Calculated properties

monoclinic HfO2 (-111) surface after fluorination (18.3 × 10¹⁴ F atoms/cm²), O atom (bonded to H and C; donating an H bond to F) of intact adsorbed CF3COOH, adsorbate coverage of 0.76 per nm² by r2SCAN ΔSCF on r2SCAN+rVV10 geometries (remark: not checked against measurements; the surface is metastable, as it has a lower form; a bond of the surface opens) => ΔBE(O 1s) vs. O bonded to H and C in CF3COOH(g) -0.32 eV, ΔEIS(O 1s) relative to O bonded to H and C in gaseous CF3COOH 1.16 eV, final-state (screening) part of the O 1s shift relative to O bonded to H and C in gaseous CF3COOH -1.48 eV
hydroxylated (0001) surface of hexagonal La2O3 with 10.0 OH groups per nm², surface O atom (bonded to H and 3 La; donating an H bond to S; 0.7 Å below the adsorbate-free surface's top heavy atom) beside reacted H2S (split into SH (on La) and H (on O)), adsorbate coverage of 0.83 per nm² by HSE06 ΔSCF on r2SCAN+rVV10 geometries (remark: its lab check passed, but had no case like this; one of several forms of this termination; the surface is metastable, as it has a lower form; the substrate's O line converged slowly; other products may be lower; a little less sure, as it converged slowly) => O 1s chemical shift referenced to the substrate's own O 1s line 2.08 eV